Simulation summary

Formula  Symmetry  Method  Remark  Formation energy [eV per atom]
CuNi4Y  F-43m  TM  -  -0.22
Hg2Mn2MgTe5  Imm2  r2SCAN+rVV10  not the ground state; doubtful: it includes the strain energy of another functional's geometry  -0.47
In3NiCo2  C2/m  r²SCAN  -  0.28
MoLaNAs  P4/nmm  r2SCAN+SOC  doubtful: it includes the strain energy of another functional's geometry  -0.79
ordered YTe0.5Se1.5  P-4m2  PBEsol  -  -1.52
YCuInGa4  P4/mmm  AM05+SOC  doubtful: it includes the strain energy of another functional's geometry  -0.33
Al3PtRh2  P4/mmm  rMS-RPBEl  doubtful: it includes the strain energy of another functional's geometry  -1.10
Bi3In2SbTe2  P1  PET-OMat-S (machine-learned potential)  -  -0.11